When HF-dosed hydroxylated m-ZrO₂(001), 7.5 bridging OH/nm² before dosing and 5.6 HF/nm² adsorbed (in-plane supercell area: 1.07 nm2) is calculated with r2SCAN+rVV10 (remark: a lower structure may exist; a rebuilt layer, which a real surface needn't reach; from a provisional projection), the mean F-Zr ICOHP (added F bonded to 1 Zr) is -4.62 eV and the mean F-Zr bond order ICOBI (added F bonded to 1 Zr) is 0.53.